crystal	system	method	remark	result
Si26.8Ca12.6O49.7N10.9 glass	-	r²SCAN+rVV10	a learned potential made the glass	high-frequency relative permittivity (ε∞) 2.78; εs 8.26
amorphous In79Sn13Ga8 oxide	-	r²SCAN+rVV10	a learned potential made the glass; this method failed its lab check; its conductivities tend to be low	thermal conductivity at 300 K from Allen-Feldman theory 0.802 W m⁻¹ K⁻¹; thermal diffusivity (300 K) 0.321 mm²/s
Sn-In-Al-O glass (cation ratio Sn:In:Al = 62:27:11)	-	r²SCAN+rVV10	a learned potential made the glass; this method failed its lab check; its conductivities tend to be low	vibrational thermal conductivity at 600 K in the Allen–Feldman model 0.921 W m⁻¹ K⁻¹
Al39.2Si4.8O30.8N25.2 glass	-	r²SCAN with HSE06's shift	a learned potential made the glass	calculated Tauc gap energy ET 4.526 eV; index of refraction at 633 nm 1.871
non-crystalline nickel-tantalum-boron (50 at.% Ni, 15 at.% Ta and 35 at.% B)	-	DFT-r2SCAN	a learned potential made the glass	KG electrical resistivity at 300 K 180 μΩ-cm
Si-Mg-B-O glass (cation ratio Si:Mg:B = 74:19:7)	-	DFT-r2SCAN	a learned potential made the glass	low-frequency dielectric constant 4.521
germanium-silicon-tellurium-sulfur glass (5 at.% Ge, 15 at.% Si, 45 at.% Te and 35 at.% S)	-	r²SCAN+rVV10	a learned potential made the glass; the alloy has partly unmixed	volumetric mass density 3.93 g/cc
Si28.2Ba7.7Al6.8O23.5N33.8 glass	-	r²SCAN+rVV10	a learned potential made the glass	high-frequency relative permittivity (ε∞) 3.48; εs 9.97
Nb-La-Al-O glass (cation ratio Nb:La:Al = 50:27:23)	-	r²SCAN+rVV10	a learned potential made the glass	harmonic phonon specific heat at 500 K 0.541 J/g·K; harmonic phonon specific heat at 600 K 0.561 J/g·K
non-crystalline TiZr	-	DFT-r2SCAN	a learned potential made the glass; this method failed its lab check	total thermal conductivity k (100 K) 2.03 W m⁻¹ K⁻¹; total thermal conductivity k (150 K) 2.86 W m⁻¹ K⁻¹; total thermal conductivity k (200 K) 3.65 W m⁻¹ K⁻¹; total thermal conductivity k (250 K) 4.42 W m⁻¹ K⁻¹; total thermal conductivity k (400 K) 6.76 W m⁻¹ K⁻¹; total thermal conductivity k (500 K) 8.37 W m⁻¹ K⁻¹
La-Hf-O glass (cation ratio La:Hf = 61:39)	-	r²SCAN+rVV10	a learned potential made the glass; this method failed its lab check; its conductivities tend to be low	vibrational thermal conductivity at 600 K in the Allen–Feldman model 0.829 W m⁻¹ K⁻¹
Si-Ba-O glass (cation ratio Si:Ba = 67:33)	-	r²SCAN+rVV10	a learned potential made the glass	harmonic phonon specific heat at 100 K 0.220 J/g·K; harmonic phonon specific heat at 150 K 0.310 J/g·K; harmonic phonon specific heat at 200 K 0.381 J/g·K; harmonic phonon specific heat at 250 K 0.438 J/g·K; harmonic phonon specific heat at 300 K 0.486 J/g·K; harmonic phonon specific heat at 400 K 0.557 J/g·K
amorphous InGaZnO4	In on Ga's site, mean over sites	DFT-r2SCAN	the same calculation in HSE06 failed its lab check; a learned potential made the glass; only 1 of 6 sites gave a value	transition level ε(0/-2) measured from the VBM 2.90 eV
TiO2 glass	Zn_Ti, mean over sites	DFT-HSE06	this method missed its lab check; a learned potential made the glass	ε_vert(-1→-2) − E_VBM 3.03 eV; vertical trap depth below the conduction band edge for q = -1 → -2 1.22 eV; ε_vert(-2→-1) − E_VBM 0.18 eV; vertical trap depth below the conduction band edge for q = -2 → -1 4.07 eV
gallium-germanium-arsenic-selenium glass (23 at.% Ga, 21 at.% Ge, 23 at.% As and 33 at.% Se)	-	r²SCAN+rVV10	a learned potential made the glass; its conductivities tend to be high	300 K min. thermal conductivity (Cahill-Pohl) 0.45 W m⁻¹ K⁻¹; Cahill-Pohl minimum thermal conductivity at high temperature 0.46 W m⁻¹ K⁻¹; longitudinal sound velocity 3.32 km s⁻¹; shear sound velocity 1.89 km s⁻¹
Ge2As3Se5 glass	-	r²SCAN+rVV10	a learned potential made the glass; this method failed its lab check; its conductivities tend to be low	vibrational thermal conductivity at 600 K in the Allen–Feldman model 0.154 W m⁻¹ K⁻¹
amorphous TeO2	interstitial N	DFT-HSE06	this method missed its lab check; a learned potential made the glass; only 3 of 6 sites gave a value	σ[ε_vert(-2→-1) − E_VBM] over sites 0.52 eV
(Ta0.57Nb0.43)2O5 glass	-	DFT-r2SCAN	a learned potential made the glass	low-frequency dielectric constant 20.559
amorphous Ge32As24Te44	-	r²SCAN+rVV10	a learned potential made the glass	mass per unit volume 5.319 g/cc; E 27.069 GPa; average coordination number 2.900; mean bond length 2.607 Å; energy of formation 0.072 eV/atom
(Si0.94Zr0.06)O2 glass	-	r²SCAN+rVV10	a learned potential made the glass; this method failed its lab check; its conductivities tend to be low	vibrational thermal conductivity at 600 K in the Allen–Feldman model 1.07 W m⁻¹ K⁻¹
In-Sn-Mg-O glass (cation ratio In:Sn:Mg = 35:35:30)	-	r²SCAN+rVV10	a learned potential made the glass	mass per unit volume 5.935 g/cc; E 122.646 GPa; mean number of nearest neighbours around a cation 5.575; mean bond length 2.097 Å; energy of formation -2.053 eV/atom
amorphous Hf48Nb22La20Ba10 oxide	-	r²SCAN+rVV10	a learned potential made the glass; this method failed its lab check; its conductivities tend to be low	thermal conductivity at 300 K from Allen-Feldman theory 0.697 W m⁻¹ K⁻¹; thermal diffusivity (300 K) 0.310 mm²/s
germanium-silicon-tellurium-selenium glass (42 at.% Ge, 14 at.% Si, 27 at.% Te and 17 at.% Se)	-	DFT-r2SCAN	a learned potential made the glass	low-frequency dielectric constant 17.355
Hf-Al-Si-O glass (cation ratio Hf:Al:Si = 74:19:7)	-	r²SCAN+rVV10	a learned potential made the glass; this method failed its lab check; its conductivities tend to be low	vibrational thermal conductivity at 100 K in the Allen–Feldman model 0.383 W m⁻¹ K⁻¹; vibrational thermal conductivity at 150 K in the Allen–Feldman model 0.540 W m⁻¹ K⁻¹; vibrational thermal conductivity at 200 K in the Allen–Feldman model 0.664 W m⁻¹ K⁻¹; vibrational thermal conductivity at 250 K in the Allen–Feldman model 0.757 W m⁻¹ K⁻¹; vibrational thermal conductivity at 400 K in the Allen–Feldman model 0.912 W m⁻¹ K⁻¹; vibrational thermal conductivity at 500 K in the Allen–Feldman model 0.961 W m⁻¹ K⁻¹
amorphous Si85B15 oxynitride with 75% N	-	r²SCAN with HSE06's shift	a learned potential made the glass	calculated Tauc gap energy ET 4.654 eV; index of refraction at 633 nm 1.911
Hf2Si2N2O5 glass	O_N, mean over sites, Fermi level at the valence band's top, against O2 molecules and N2 molecules	DFT-HSE06	this method failed its lab check in oxides; a learned potential made the glass; the carrier often lies away from the defect	formation energy in charge state 0 -1.50 eV
Zn-Ga-O glass (cation ratio Zn:Ga = 52:48)	-	r²SCAN+rVV10	a learned potential made the glass	high-frequency relative permittivity (ε∞) 3.73; εs 12.4
Si-Li-Na-O glass (cation ratio Si:Li:Na = 63:25:12)	-	r²SCAN+rVV10	a learned potential made the glass	average Z*(Li) 1.02 e; average Z*(Na) 1.07 e; average Z*(O) -1.62 e; average Z*(Si) 3.10 e
amorphous GeO2-doped HfO2 (5 mol% GeO2)	-	r²SCAN+rVV10	a learned potential made the glass; this method failed its lab check; its conductivities tend to be low	vibrational thermal conductivity at 600 K in the Allen–Feldman model 0.983 W m⁻¹ K⁻¹
antimony-tellurium glass (41 at.% Sb and 59 at.% Te)	-	r²SCAN+rVV10	a learned potential made the glass	harmonic phonon specific heat at 100 K 0.169 J/g·K; harmonic phonon specific heat at 150 K 0.184 J/g·K; harmonic phonon specific heat at 200 K 0.191 J/g·K; harmonic phonon specific heat at 250 K 0.193 J/g·K; harmonic phonon specific heat at 300 K 0.195 J/g·K; harmonic phonon specific heat at 400 K 0.197 J/g·K
Ti-La-Al-O glass (cation ratio Ti:La:Al = 40:34:26)	-	r²SCAN+rVV10	a learned potential made the glass; this method failed its lab check; its conductivities tend to be low	thermal conductivity at 300 K from Allen-Feldman theory 0.898 W m⁻¹ K⁻¹; thermal diffusivity (300 K) 0.383 mm²/s
non-crystalline iron-tungsten-boron (55 at.% Fe, 13 at.% W and 32 at.% B)	-	DFT-r2SCAN	a learned potential made the glass	harmonic phonon specific heat at 100 K 0.170 J/g·K; harmonic phonon specific heat at 150 K 0.245 J/g·K; harmonic phonon specific heat at 200 K 0.295 J/g·K; harmonic phonon specific heat at 250 K 0.329 J/g·K; harmonic phonon specific heat at 300 K 0.353 J/g·K; harmonic phonon specific heat at 400 K 0.382 J/g·K